First-principles data

Q: What does r²SCAN+rVV10 give for AlN:La (8.33 cat%), layered hexagonal structure with the layers fixed flat (clamped to the wurtzite phase's (0001) plane at -3% biaxial strain, one quasi-random Al44La4N48 cell)?
A: The volume per cation site is 22.49 Å^3, the c/a ratio is 1.770 and the half the trace of the in-plane stress tensor (tensile positive) is -21.6 GPa.

Q: What does r²SCAN+rVV10 give for Ti-substituted Pca2₁ HfO2, 25% of cation sites (stress-free, one quasi-random Hf24Ti8O64 cell, uniform polarization reversal through the tetragonal structure) (remark: the tetragonal structure is no minimum here, so the path may pass by others)?
A: The transition-state cell volume normalised by the number of cation sites is 32.64 Å^3 and the calculated energy gap (at the transition state) is 3.27 eV.

Task: estimate the r²SCAN+rVV10 result for the P21/c monoclinic phase of ZrO2 with Y dopants at 6.25% of cation sites and charge-neutralizing O vacancies at 1.56% of sites (clamped to the polar phase's (001) plane at 0% biaxial strain, in its own lowest orientation, one quasi-random Zr30Y2O63 cell).
Answer: volume per cation site 35.20 Å^3 and half the trace of the in-plane stress tensor (tensile positive) -1.2 GPa

Q: What does r²SCAN+rVV10 give for wurtzite AlN with Be on 4.17% of the cation sites and O on 4.17% of the anion sites (stress-free, one quasi-random Al46Be2N46O2 cell, lowest unconstrained path found for polarization reversal in 48 formula units)?
A: The transition-state cell volume normalised by the number of cation sites is 20.97 Å^3, the lattice parameter ratio c/a of the transition-state structure is 1.615 and the calculated energy gap (at the transition state) is 4.36 eV.

Task: estimate the r²SCAN+rVV10 result for non-polar orthorhombic (Pbcn) Hf0.5Zr0.5O2 with Ce on 6.25% of the cation sites (clamped to the polar phase's (111) plane at +2% biaxial strain, in its own lowest orientation, one quasi-random Hf15Zr15Ce2O64 cell).
Answer: volume per cation site 36.49 Å^3 and half the trace of the in-plane stress tensor (tensile positive) 3.5 GPa

Q: What does r²SCAN+rVV10 give for yttrium-doped wurtzite AlN (16.7% of cation sites) ((0001) film at +1% biaxial strain, one quasi-random Al40Y8N48 cell)?
A: The volume per cation site is 23.11 Å^3, the c/a ratio is 1.546, the u_avg (wurtzite internal parameter) is 0.3906 and the half the trace of the in-plane stress tensor (tensile positive) is 3.5 GPa.

Task: estimate the r²SCAN+rVV10 result for GaN (wurtzite), Mg content 4.17% and Ta content 2.08% of cation sites (stress-free, one quasi-random Ga45Mg2TaN48 cell).
Answer: volume per cation site 22.85 Å^3, c/a ratio 1.624 and u_avg (wurtzite internal parameter) 0.3774

Task: estimate the r²SCAN+rVV10 result for Al/Ta co-doped tetragonal Hf0.5Zr0.5O2 (P42/nmc) with 3.12% Al and 3.12% Ta on the cation sites (stress-free, one quasi-random Hf15Zr15AlTaO64 cell).
Answer: volume per cation site 33.21 Å^3